Computed values

Q: What does HSE06-D3(BJ)//r2SCAN+rVV10 give for the etch step (*N)3Si(NH2) + HF(g) + H2O(g) → (*N)3SiF + H2O(g) + NH3(g) (HF replacing NH2, with H2O as the proton's relay) on β-Si3N4(10-10) with 4.5 × 10¹⁴ NH2/cm² and 4.5 × 10¹⁴ NH/cm² (A_cell = 1.32 nm²) (remark: r2SCAN+rVV10 missed its lab check on barriers; a better way to the gas may need less)?
A: The largest forward energy span between any two states of the reaction profile, including desorption is 1.05 eV.

Q: What does HSE06 ΔSCF on r2SCAN+rVV10 geometries give for a Cl atom (in Cl3Si; bonded to Si; Cl-Si 2.01 Å; one of 2 alike) of reacted SiCl4 (split into Cl3Si (on O) and Cl (on In)) on clean In2O3(111) (bixbyite, space group Ia-3) (coverage = 0.56/nm2) (remark: not checked against measurements; other products may be lower)?
A: The Cl 2p3/2 binding energy minus that of Cl bonded to Si in gaseous SiCl4 is -1.01 eV.

Q: What does r2SCAN+rVV10 give for an Au adatom on Nb(100)?
A: The minimum adatom–Nb distance at the TS of the lowest-barrier hop is 2.68 Å, the adatom z coordinate at the saddle point of the easiest hop, with the clean surface's topmost atom at z = 0 is 2.26 Å, the Bader charge in the transition state (TS) of the easiest hop is -0.75 e and the Hirshfeld spin moment (absolute value) of the diffusing adatom at the top of the lowest hopping barrier is 0.00 μ_B.

Q: What does GGA-PBEsol give for Ga/V co-substituted Hf0.5Zr0.5O2 (monoclinic, P21/c) with cation fractions of 9.38% and 9.38%, respectively (fully relaxed, single Hf13Zr13Ga3V3O64 SQS) (remark: not checked against measurements)?
A: The E − E_Pca2_1 is -45.0 meV per formula unit.

Q: What does RPBE at r2SCAN's lattice give for Si at the As position complexed with an As monovacancy in cubic GaAs (charge +2, Cs symmetry, local vibrational mode: the 3rd highest of 3, mainly a stretch of Ga-Si)?
A: The harmonic vibrational frequency (64-site supercell, single k-point) is 347 cm-1.

Task: estimate the G0W0@ωB97X-D3(BJ)//ωB97X-D3(BJ) result for gaseous GeI3 (name: triiodogermyl radical) (remark: not checked against measurements).
Answer: binding energy of occupied level 7, counted from the highest, with levels of like energy grouped 11.4 eV, binding energy of occupied level 8, counted from the highest, with levels of like energy grouped 11.9 eV, binding energy of occupied level 9, counted from the highest, with levels of like energy grouped 12.3 eV, binding energy of occupied level 10, counted from the highest, with levels of like energy grouped 16.1 eV, binding energy of occupied level 11, counted from the highest, with levels of like energy grouped 16.6 eV and binding energy of occupied level 12, counted from the highest, with levels of like energy grouped 21.3 eV

Task: estimate the r2SCAN+rVV10 result for the etch step SF6(g) → 2 F (each on 1 In) + SF4 (near the surface, with no covalent bond to it) (SF6 breaking its S-F bond) on pristine InP(110) surface (1.47 nm² slab cell).
Answer: Bader charge of the reacting In atom at the transition state 1.13 e, Bader charge of the reacting S atom at the transition state 3.31 e and Bader charge of the reacting F atom at the transition state -0.65 e

Task: estimate the r2SCAN+rVV10//rev-vdW-DF2 result for the reaction Si3H8* → SiH3SiH2SiH2* + H* on Si-terminated C54-TiSi2(111) precovered with 3.7 N(CH3)2 per nm² (1.36 nm² cell) (remark: the same calculation in rev-vdW-DF2 missed its lab check on clean surfaces' barriers; an adsorbed state may be short-lived; it may split as it lands; the surface itself rearranges; the layer rearranges into a higher form than its reference, and a lower one may exist).
Answer: activation energy (E_a) relative to the adsorbed reactant state 1.03 eV